Na₂Li₂ZrSO₃ (space group Cm) by PBEsol (remark: doubtful: the cell and its end members may not have kept one structure) → energy of mixing from Na2Li2ZrO4 and Na2Li2ZrS4 in the C2/m structure 24.61 meV/atom
Na₂Li₂ZrS₃O (space group Cm) by r²SCAN (remark: doubtful: the cell and its end members may not have kept one structure) → energy of mixing from Na2Li2ZrO4 and Na2Li2ZrS4 in the C2/m structure -2.546 meV/atom